Calculated properties

V6GeSi (Pm-3), -0.5% uniaxial strain along [001] by PBE => density 6.376 g cm⁻³, mean nearest-neighbour distance 2.386 Å, shortest V nearest-neighbour distance 2.292 Å, longest V–X distance (X = first-shell neighbor) 2.903 Å, average transverse strain 0.171 %
Sn1 Ta3 (#194) by PBEsol => density 14.90 g cm⁻³, mean nearest-neighbour distance 2.845 Å, unit-cell edge length a 5.896 Å, length of lattice vector c 4.898 Å, mean bond length between the Ta site and its 12 nearest neighbours 2.958 Å
Cd1 Ti1 (#166) by r2SCAN => density 7.072 g cm⁻³, mean nearest-neighbour distance 2.939 Å, unit-cell edge length a 2.939 Å, length of lattice vector c 15.09 Å, d_min(Cd–any atom) 2.939 Å
Cr4N (P-43m) by PBEsol => density 6.676 g cm⁻³, mean nearest-neighbour distance 1.777 Å, unit-cell edge length a 3.808 Å, mean first-shell distance at the Cr site 1.777 Å